crystal & space group & functional & E$_{form}$ [eV per atom] & experiment \\
\hline
α-MnMoO4 & C2/m & r2SCANh & -2.2 & formation enthalpy = -284.8 kcal/mol, or -2.058 eV/atom (298 K, solution calorimetry) \\
Sr$_{2}$MnSn$_{2}$O$_{8}$ (strontium manganese tin oxide) & C2/m & r2SCAN+U & -2.4 & - \\
ordered Zr$_{0.5}$Ti$_{1.5}$C & P$\bar{3}$m1 & r²SCAN & -0.7 & - \\
Ag$_{2}$Ga$_{2}$Se$_{3}$S & C2 & r²SCAN & -0.6 & - \\